## W2Ti2GeSi7 [P4mm, No. 99]
r²SCAN results
ΔE_f: -0.29 eV/atom

## Ni3Sn-type La3Al
HSE06 results
ΔE_f: -0.26 eV/atom

## Cu2CdGeTe2Se2 [Fmm2, No. 42]
r²SCAN results
ΔE_f: -0.30 eV/atom

## YN [P63/mmc]
optB88-vdW results
ΔE_f: -1.89 eV/atom
measured: YN (cubic, Fm-3m): formation enthalpy -1.551 eV/atom (298 K)

## TiWSi2O8 [Imm2, No. 44]
SOGGA results
remark: doubtful
ΔE_f: -2.52 eV/atom

## NbMoCN [R3m, No. 160]
HSE06 results
ΔE_f: -0.46 eV/atom

## Os2S5 [C2/m, No. 12]
PBEsol results
ΔE_f: -0.01 eV/atom

## InTaO4 [Cmmm, No. 65]
RPA@r2SCAN results
remark: doubtful: it includes the strain energy of another functional's geometry
ΔE_f: -2.54 eV/atom

## CoNiZnSn [F-43m, No. 216]
HSE06 results
remark: doubtful
ΔE_f: -0.21 eV/atom

## MgPbSSe [R3m, No. 160]
PET-OMAD-S (machine-learned potential) results
ΔE_f: -0.92 eV/atom

## Hf3TaPd2Si4 [Cm, No. 8]
PBEsol results
ΔE_f: -0.86 eV/atom

## CuAlSnS4 [I-4, No. 82]
PBEsol results
ΔE_f: -0.63 eV/atom